Calculated properties

With rev-vdW-DF2, we obtain for F elimination from adsorbed ZrF$_3$ to adsorbed ZrF$_2$ on Si-terminated ZrSi$_2$(021) (lattice axes c < a < b) a Zr-F distance in the transition state (breaking bond) of 2.28 Å, a magnitude of the transition state's imaginary frequency (rigid slab) of 58 cm-1, a net Bader charge on the adsorbate in the transition state of -0.17 e and a zero-point correction to the forward barrier of -0.02 eV.